DFT results

- In₂Al₂BAs₂P₃ (Cm, monoclinic): DFT (r2SCAN) V/N 21 Å³/atom
- Ca6Cu6As3PSb2 (P-6): DFT (r2SCAN) V/N 20 Å³/atom
- Zr₂TiO₆ (P4₂/mnm, tetragonal): r2SCAN+D3(BJ)-ATM V/N 12 Å³/atom
- Sc4AsS2 (Cmcm): DFT (PBEsol) V/N 19 Å³/atom